We ran DFT (r2SCAN) on ordered Sc0.5In0.5N (#160) and found that its electron effective mass is 0.22 m_e.
When ordered Ga0.8Al0.2As0.8Sb0.2 (#8) is calculated with DFT (PBEsol), the electron effective mass is 0.04 m_e.
We ran optB88-vdW on a two-dimensional structure of ordered W0.5Mo0.5Se2 (#51) (number of layers: 3) and found that its electron effective mass is 0.71 m_e.
When Al3Ga3As5P (#8) is calculated with DFT (PBEsol), the electron effective mass is 0.08 m_e.